First-principles data

Compound  Case  Functional  Remark  Lower limit for the imaginary reaction-coordinate frequency of the activated complex [1/cm]
non-crystalline SiO₂ with free OH at an areal density of 1.4 nm⁻²  etch step (*O)3Si(OH) + HF(g) + NH3(g) → (*O)2SiF(OH) + *OH + NH3(g) (HF breaking the Si-O back bond, with NH3 as the proton's relay), initial d(Si-O) = 1.62, 1.63, 1.65, 1.66 Å at the reacting Si, 1.66 Å bond broken, cell area 1.45 nm²  r2SCAN+rVV10  one patch of a glass that a learned potential made; one site of one small amorphous model; the saddle covers only a later part of the step; the saddle may be that of another motion; the surface is metastable, as it has a lower form; so low a frequency is only rough  85
Si(100)-2×1 fully terminated by H–Si–Si–H dimers  reaction Si-H* + SiH2(NEt2)2 → Si-NEt2* + SiH3(NEt2) (ligand's swap with surface hydrogen), calculated in a cell of 1.18 square nanometers  r2SCAN+rVV10  crowded by its periodic images; so low a frequency is only rough  185
AlN(101̄0) with coadsorbed OH (one on each surface Al) and H (one on each surface N)  etch step *Al + *NH + HCl(g) + H2O(g) → *Al-Cl + *NH-H + H2O(g) (HCl splitting its H-Cl bond over Al and NH, with H2O as the proton's relay), computational cell spanning 0.93 nm² in the surface plane  r2SCAN+rVV10  the saddle covers only a later part of the step; the surface is metastable, as it has a lower form; so low a frequency is only rough  128
monoclinic HfO₂(1̄11) hydroxylated to 2.3 terminal OH/nm² and 2.3 bridging OH/nm², with 2.3 H₂O/nm²  reaction O-H* + Hf(NEtMe)4 → O-Hf(NEtMe)3* + HNEtMe (first ligand exchange), calculated in a cell of 1.31 square nanometers  r2SCAN+rVV10  so low a frequency is only rough  113
hydroxylated MgO(111) surface carrying 13.1 bridging OH groups per nm²  etch step *Mg + *OH + HF(g) → *Mg-F + H2O(g) (HF turning OH into H2O), computational cell spanning 0.91 nm² in the surface plane  r2SCAN+rVV10  the saddle may be that of another motion; so low a frequency is only rough  58